First-principles data

With r2SCAN ΔSCF on r2SCAN+rVV10 geometries, we obtain for a surface Si atom (bonded to 3 Si, and to O of the adsorbate; 0.4 Å below the adsorbate-free surface's top heavy atom) beside intact adsorbed acetylacetone (enol) on pristine p(2×2)-reconstructed Si(100) with buckled dimers (adsorption density 0.85 nm⁻²) (remark: at best metastable, as a reacted form is lower) a binding energy E_b of the silicon 2p3/2 level with respect to the vacuum level of the surface without adsorbates (calibrated to one measured line) of 104.94 eV, a ΔBE(Si 2p3/2) vs. the substrate peak of 0.70 eV, a ΔBE_initial(Si 2p3/2) vs. substrate peak of 0.38 eV and a ΔBE_final(Si 2p3/2) vs. substrate peak of 0.32 eV.
Calculations on a surface Si atom (bonded to 4 O, and to C of the adsorbate; 1.5 Å below the adsorbate-free surface's top heavy atom) beside intact adsorbed pyrrole on SiO2 (amorphous, dried, strained and exposed Si, free OH: 1.4/nm²) (adsorption density 0.69 nm⁻²) with PBEsol ΔSCF on r2SCAN+rVV10 geometries (remark: its lab check passed, but had no case like this; one small patch, and a learned potential made the glass; the surface is metastable, as it has a lower form) yield a binding energy E_b of the silicon 2p3/2 level with respect to the vacuum level of the surface without adsorbates (calibrated to one measured line) of 108.66 eV and a ΔBE(Si 2p3/2) vs. the substrate peak of 0.09 eV.
Calculations on a surface Si atom (bonded to 3 Co and 3 Si, and to N of the adsorbate; 0.1 Å below the adsorbate-free surface's top heavy atom) beside intact adsorbed N2H4 on clean Si-Co-Si trilayer-terminated CoSi2(111) (adsorption density 0.91 nm⁻²) with r2SCAN ΔSCF on r2SCAN+rVV10 geometries (remark: its lab check passed, but had no case like this) yield an E_B(Si 2p3/2) (E_F = 0, calibrated to one experimental line) of 99.43 eV, a ΔBE(Si 2p3/2) vs. the substrate peak of 0.04 eV, a ΔBE_initial(Si 2p3/2) vs. substrate peak of 0.04 eV and a ΔBE_final(Si 2p3/2) vs. substrate peak of 0.00 eV.
With PBEsol ΔSCF on r2SCAN+rVV10 geometries, we obtain for a surface Si atom (bonded to 4 Ni and Si, and to Al of the adsorbate; 0.1 Å above the adsorbate-free surface's top heavy atom; one of 2 alike) beside reacted AlMeCl2 (split into AlCl2 (on Ni and Si) and CH3 (on Si)) on clean (010) face of orthorhombic NiSi (Pnma, shortest axis b) (adsorption density 0.89 nm⁻²) (remark: its lab check passed, but had no case like this; the thin slab distorts; the surface is metastable, as it has a lower form; other products may be lower) an E_B(Si 2p3/2) (E_F = 0, calibrated to one experimental line) of 98.96 eV and a ΔBE(Si 2p3/2) vs. the substrate peak of -0.80 eV.